Calculated properties

According to r2SCAN+rVV10, CdGeAs2(110) deposited on La2Si2O7(001) has a work of interfacial separation of 0.63 J m⁻², a minimum interfacial distance of 1.89 angstrom and an interfacial dipole of 0.44 eV.
At the r2SCAN+rVV10 level, the Y(0001)/rock salt-type ZrC(001) interface shows a work of separation (WoS) of 2.59 J m⁻², an adhesion energy Wad (capped at twice the metal's surface energy) of 2.42 J m⁻², a contact angle of 0 deg and a film–substrate separation of 2.34 angstrom.
At the r2SCAN+rVV10 level, GeSb2Te4(0001) deposited on Tl2BeF4(100) shows a work of interfacial separation of 0.19 J m⁻², a minimum interfacial distance of 3.14 angstrom and an interfacial dipole of 0.04 eV.
At the r2SCAN+rVV10 level, the Ce(001)/TiO2-terminated cubic perovskite-type BaTiO3(001) interface (remark: this method failed its lab check) shows a work of separation (WoS) of 2.76 J m⁻², an adhesion energy Wad (capped at twice the metal's surface energy) of 2.76 J m⁻² and a contact angle of 28 deg.
At the r2SCAN+rVV10 level, cubic La2O3(110) deposited on CdSiAs2(110) shows a work of interfacial separation of 1.47 J m⁻², a minimum interfacial distance of 1.65 angstrom and an interfacial dipole of -2.97 eV.
At the r2SCAN+rVV10 level, the Ir(111)/Ti-terminated orthorhombic perovskite-type CaTiO3(010) interface (remark: this method failed a lab check: a work of adhesion's change between two substrates) shows a work of separation (WoS) of 1.49 J m⁻², an adhesion energy Wad (capped at twice the metal's surface energy) of 1.49 J m⁻² and a contact angle of 119 deg.
According to r2SCAN+rVV10, YSb(100) deposited on YNiSb(100) (remark: this method failed a lab check: work of separation) has a work of interfacial separation of 2.20 J m⁻².
At the r2SCAN+rVV10 level, Ta2N(10-10) deposited on ZrSe3(001) (remark: this method failed a lab check: work of separation) shows a work of interfacial separation of 2.11 J m⁻².
At the r2SCAN+rVV10 level, P-3m1 CaMg2N2(0001) on I41/a ZrGeO4(112) shows a work of interfacial separation of 2.31 J m⁻², a minimum interfacial distance of 1.86 angstrom and an interfacial dipole of -2.91 eV.
According to r2SCAN+rVV10, Sb(0001) deposited on LaRu2(100) has a work of interfacial separation of 2.22 J m⁻², a minimum interfacial distance of 2.59 angstrom and a work function difference (Sb minus LaRu2) of 0.59 eV.
At the r2SCAN+rVV10 level, Ti3Ge(110) deposited on PdHg(101) shows a work of interfacial separation of 2.66 J m⁻², a minimum interfacial distance of 2.49 angstrom and a work function difference (Ti3Ge minus PdHg) of -1.01 eV.
According to r2SCAN+rVV10, Ti5Se4(110) deposited on Ti2O(01-11) has a work of interfacial separation of 1.71 J m⁻², a minimum interfacial distance of 2.21 angstrom and a work function difference (Ti5Se4 minus Ti2O) of 0.02 eV.
According to r2SCAN+rVV10, P21/c MoO2(10-1) on Pnnm CuSe2(010) has a work of interfacial separation of 0.89 J m⁻², a minimum interfacial distance of 1.98 angstrom and a work function difference (MoO2 minus CuSe2) of 0.88 eV.
At the r2SCAN+rVV10 level, Al(111) deposited on Na2Se(111) (remark: this method failed a lab check: work of separation) shows a work of interfacial separation of 0.37 J m⁻².
At the r2SCAN+rVV10 level, Ge(111) deposited on Sr2Si(100) shows a work of interfacial separation of 1.68 J m⁻², a minimum interfacial distance of 2.70 angstrom and an interfacial dipole of 2.87 eV.
At the r2SCAN+rVV10 level, Fm-3m Ag(111) on Pnma GeSe(100) (remark: this method failed a lab check: work of separation) shows a work of interfacial separation of 0.90 J m⁻².
According to r2SCAN+rVV10, Te(10-10) deposited on SiC(110) (F-43m) has a work of interfacial separation of 1.53 J m⁻², a minimum interfacial distance of 2.22 angstrom and an interfacial dipole of -0.24 eV.
According to r2SCAN+rVV10, the Ag(001)/orthorhombic perovskite-type CaSnO3(001) interface (remark: this method failed a lab check: a work of adhesion's change between two substrates) has a work of separation (WoS) of 1.07 J m⁻², an adhesion energy Wad (capped at twice the metal's surface energy) of 1.07 J m⁻² and a contact angle of 100 deg.
At the r2SCAN+rVV10 level, BaAg2(011) deposited on Pt3Si(11-1) shows a work of interfacial separation of 2.12 J m⁻², a minimum interfacial distance of 2.71 angstrom and a work function difference (BaAg2 minus Pt3Si) of -3.03 eV.
At the r2SCAN+rVV10 level, the Ir(001)/ilmenite-type MgTiO3(10−14) interface (remark: this method failed a lab check: a work of adhesion's change between two substrates) shows a work of separation (WoS) of 1.35 J m⁻², an adhesion energy Wad (capped at twice the metal's surface energy) of 1.35 J m⁻² and a contact angle of 128 deg.
At the r2SCAN+rVV10 level, YFeO3(001) deposited on AlP(110) shows a work of interfacial separation of 2.00 J m⁻², a minimum interfacial distance of 1.80 angstrom and an interfacial dipole of -1.68 eV.
According to r2SCAN+rVV10, Ni3Se2(10-11) deposited on Ar(100) (remark: this method failed a lab check: work of separation) has a work of interfacial separation of 0.14 J m⁻².
At the r2SCAN+rVV10 level, the RuAl(110)/CrB-type NbB(111) interface shows a work of separation (WoS) of 4.30 J m⁻², an adhesion energy Wad (capped at twice the metal's surface energy) of 4.30 J m⁻², a contact angle of 54 deg and a film–substrate separation of 1.82 angstrom.
According to r2SCAN+rVV10, ZrS2(0001) deposited on GeS(100) has a work of interfacial separation of 0.32 J m⁻², a minimum interfacial distance of 3.17 angstrom and an interfacial dipole of 0.41 eV.